{"formula": "HfAl2O5 in the amorphous state", "case": "reaction Al-O + HCl → Al-Cl + H-O of one molecule with one Al-O bond, at one 1.68 Å bond picked as typical, with the attacked Al bonded to 4 O, and the leaving O to 2 Al at an angle of 139° to the bond, in the product", "xc": "r2SCAN+rVV10", "remark": "a learned potential made the glass; other bonds change too; the molecule falls apart with no barrier; the attacked bond doesn't fully break", "distance from the attacked Al to the leaving O [Å]": 1.78, "distance from the attacked Al to the molecule's Cl [Å]": 2.45, "distance from the molecule's Cl to the transferred H [Å]": 3.34, "distance from the leaving O to the transferred H [Å]": 1.01}